Task: estimate the HLE17 result for Sn_Ga in GaMg₃ in Pmmn (1 in every 8 substituted).
Answer: density of states within about 0.4 eV of the Fermi level 0.415 states/eV per atom

Q: What does r2SCAN+SOC give for Ga_In (11-fold site) in In₃Pd₂ in P3̄m1 (1 in every 27 substituted)?
A: The density of states within about 0.4 eV of the Fermi level is 0.257 states/eV per atom.

Q: What does DFT (r2SCAN) give for the (010) surface of Ca2AlSi in Amm2 (15.5 Å film)?
A: The work function is 3.4 eV.

Task: estimate the EAM (force field) result for Al₃CuTi₂ in P3m1.
Answer: bulk modulus 77 GPa

Task: estimate the DFT (r2SCAN) result for MgHg5SeTe5 in Cm.
Answer: calculated gap between filled and empty levels 0.000 eV

Task: estimate the hybrid DFT (HSE06) result for the (100) surface plane of SnPt₂Y₂ in P4/mbm (7.6-Å-thick slab).
Answer: work function 3.4 eV

Task: estimate the DFT-PBEsol result for a (101)-cut slab of InZn₂Hf₃ (~12 Å thick ({301} of the parent tetragonal lattice)).
Answer: density of states within about 0.2 eV of the Fermi level 1.051 states/eV per atom

Task: estimate the DFT-PBEsol result for ZrTi3Ge2 in I4mm (remark: without LO-TO splitting).
Answer: highest zone-center phonon frequency 318 cm⁻¹